Simulation summary

crystal & space group & theory & result \\
\hline
Tl3U2NpSe6 & C2/m, #12 & r2SCAN+rVV10 shifted to the HSE06 gap & calculated offset of the absorption onset above the band gap 0.13 eV; direct absorption onset at α = 10 μm⁻¹ 1.17 eV; absorption coefficient at 589 nm from direct transitions 15 per μm; maximum theoretical PV efficiency for a 0.5-micrometer-thick absorber (direct absorption only) 28.4 % \\
In3PO4 & P6_3, #173 & r²SCAN & number of electrons in occupied 5s states per In atom 1.5; occupied In 5s band center relative to the valence band maximum -3.29 eV; number of electrons in occupied 5p states per In atom 0.9; occupied In 5p band center relative to the valence band maximum -4.07 eV; number of electrons in occupied 3p states per P atom 1.1; occupied P 3p band center relative to the valence band maximum -7.78 eV \\
Ba2CaLa & P4mm, #99 & r²SCAN & ⟨ε_2^inter⟩ (800–2500 nm) 34 \\
Y5Au & C2/m, #12 & r²SCAN & V/N 30.1 Å³/atom \\
RbK2Cu3P2 & R-3m & r²SCAN & absolute value of the nuclear quadrupole coupling constant of potassium 1.25 MHz; highest-frequency K NQR line 0.623 MHz; V_zz at the Cu nucleus -9.99 ×10²¹ V/m²; electric field gradient asymmetry η at the copper nucleus 0.07; absolute value of the nuclear quadrupole coupling constant of copper 53.2 MHz; highest-frequency Cu NQR line 26.6 MHz \\
RhGeRuO6 & P4_2nm, #102 & r²SCAN & V_zz at the Rh nucleus -5.60 ×10²¹ V/m²; electric field gradient asymmetry η at the rhodium nucleus 0.43; V_zz at the Ge nucleus 3.90 ×10²¹ V/m²; electric field gradient asymmetry η at the germanium nucleus 0.04; absolute value of the nuclear quadrupole coupling constant of germanium 18.5 MHz; highest-frequency Ge NQR line 3.08 MHz \\
TaSb3O8 & Pc, #7 & r²SCAN & G-modulus 70.1 GPa; Young's modulus 167 GPa; Poisson's ratio ν 0.19; ρ_calc 7.00 g cm⁻³; hydrostatic bulk modulus 90.7 GPa; A_U 0.56 \\
ScNbRh2 & P4/mmm & r²SCAN & shortest Sc–Rh distance 2.76 angstrom; shortest Nb–Rh distance 2.78 angstrom \\